Simulation summary

| formula | space group | case | method | density of states within about 0.2 eV of the Fermi level [states/eV per atom] | mean Fermi velocity [10⁵ m/s] | energy relative to the unstrained cell [meV/atom] | uniaxial stress, positive in tension [GPa] |
|---|---|---|---|---|---|---|---|
| ThAl2 | P6/mmm | +1.2% uniaxial strain along [0001] | PBEsol | 0.230 | 4.272 | 0.628 | 0.724 |